{"formula": "PbUO4", "sg": "Pbcm", "xc": "r2SCAN", "formation energy [eV/atom]": -2.7}